the surface reaction BH3* + F* ⟶ BH2* + HF* on the Mo(321) slab was studied in harmonic transition-state theory on rev-vdW-DF2 (remark: this method missed its lab check on barriers), where its log10(k_f/s⁻¹) at 200 °C, per site at unit coverages equals -4.6, its log10(k_f/s⁻¹) at 300 °C, per site at unit coverages equals -1.4, its log10(k_f/s⁻¹) at 400 °C, per site at unit coverages equals 0.8 and its log10 of the reverse reaction rate per site in s⁻¹ at unit coverages and 300 °C equals 10.9. IrO(CH2CHCH2)* → Ir(CH2CHCH2)* + O* on Ir(111) was studied in harmonic transition-state theory on optB88-vdW//rev-vdW-DF2 (remark: the same calculation in rev-vdW-DF2 missed its lab check on barriers), where its log10(k_1/s⁻¹), forward step, T = 200 °C equals 8.8, its log10(k_1/s⁻¹), forward step, T = 300 °C equals 9.6, its log10(k_1/s⁻¹), forward step, T = 400 °C equals 10.1 and its log10 of the reverse reaction rate per site in s⁻¹ at unit coverages and 300 °C equals 7.7. Within harmonic transition-state theory on RPBE//rev-vdW-DF2, RuH(PF2)2(PF3)* dissociation into RuH(PF2)(PF3)* and PF2* on Ru(0001) (remark: an earlier saddle may be higher) is found to have a log10(k_1/s⁻¹), forward step, T = 200 °C of 4.8, a log10(k_1/s⁻¹), forward step, T = 300 °C of 6.1, a log10(k_1/s⁻¹), forward step, T = 400 °C of 7.0 and a log10 of the reverse reaction rate per site in s⁻¹ at unit coverages and 300 °C of 7.8. breakdown of Rh(CH2CHCH2)3* into Rh(CH2CHCH2)2* and CH2CHCH2* on an Rh(111) surface carrying a preadsorbed H layer of 5.1 atoms per nm² (supercell area of 1.57 nm²) was studied in harmonic transition-state theory on optB88-vdW//rev-vdW-DF2 (remark: the same calculation in rev-vdW-DF2 missed its lab check on clean surfaces' barriers; only an estimate, as no saddle converged; may be too fast, as any rise to the separated fragments isn't counted), where its log10(k_1/s⁻¹), forward step, T = 200 °C equals 10.4, its log10(k_1/s⁻¹), forward step, T = 300 °C equals 10.9 and its log10(k_1/s⁻¹), forward step, T = 400 °C equals 11.3.